Calculated properties

According to r²SCAN on HSE06 geometries, the (Mg_Al + Ca_Al) complex in α-aluminum oxide in R-3c, #167 (charge state -1, total spin 1/2, approximate point group C1) has a total net spin on aluminum atoms of -0.01 electrons, a total net spin on calcium atoms of 0.02 electrons, a total net spin on magnesium atoms of 0.00 electrons and a total net spin on oxygen atoms of 0.99 electrons.